Simulation summary

[r2SCAN meta-GGA] half-Heusler MgPtSn: shear modulus = 36 GPa, Young's modulus = 98 GPa
[r²SCAN+rVV10] CuAlS2 (space group Pna21), (010) surface: ionization energy = 5.64 eV
[r²SCAN+U] tetragonal As4Ba2Fe2O11 (space group I4/mcm, No. 140): shear modulus = 35 GPa, Young's modulus = 88 GPa
[the study of a defect in HSE06 (on r²SCAN's structures)] monoclinic HgTiO3 (mercury titanate) (space group P2_1/c, No. 14), point defect V_O: defect's donor level by HSE06, below the conduction-band bottom = 1.62 eV, distance of the anion vacancy's deepest level from a band edge, by HSE06 = 1.62 eV
[r²SCAN+U, scaled to measurement] tetragonal MgO5Te2 (space group P4_2/nbc, No. 133), ion: Mn2+: energy of Mn²⁺'s emission from r2SCAN+U = 1.66 eV
[r²SCAN+D4] Ti2N3H2 (space group R-3m), (0001) surface: work function = 2.49 eV
[r²SCAN+rVV10] triclinic S3SnTa (space group P-1, No. 2): density = 5.94 g/cm³, energy above competing phases = 20 meV/atom, cohesive energy = 5.13 eV/atom, states at Fermi level = 0.32 per eV per atom
[r2SCAN meta-GGA] rhombohedral Co3GaSc2 (0001) surface (space group R-3m, No. 166): surface energy = 1.70 J/m2
[r²SCAN+rVV10] orthorhombic Cs6O4Ta (041) surface (space group C222_1, No. 20) (remark: perhaps lowered by a distortion): surface energy = 0.14 J/m2
[r2SCAN meta-GGA] trigonal Ga5GeO14Y3 (space group P321, No. 150), no spin: volume = 12.0 Å³/atom
[DFT (PBEsol)] C14 Co3SiW2 (10-10) surface, no spin: work function = 4.94 eV
[r²SCAN+rVV10] orthorhombic F2InMnO4 (space group Cmme, No. 67): net moment = 0.00 μB/atom